[HSE06] Sb4Se3S3 (P2_1/m), (10-1) surface, Se termination above Se, from the bulk band edges: electron affinity = 4.50 eV
[r²SCAN] Na2CrO4·4H2O (P2_1/c), (011) surface, H termination above half a plane of O, half a plane of O, H, NaH2 and OH2: filled surface states above valence top = 0.91 eV, tensile surface stress averaged over directions = 0.1 N/m